Calculated properties

C4 Hf2 Mo1 Nb1 (R3m, #160), (11-20)-oriented surface, 6.4 Å thick film
functional: AM05
mean density of states in a window of roughly ±0.2 eV centred on E_F: 0.429 states/eV per atom

Ni1 V1 (P4/nmm, #129), (101)-oriented surface, 10.3 Å thick film
functional: r2SCAN
mean density of states in a window of roughly ±0.2 eV centred on E_F: 1.065 states/eV per atom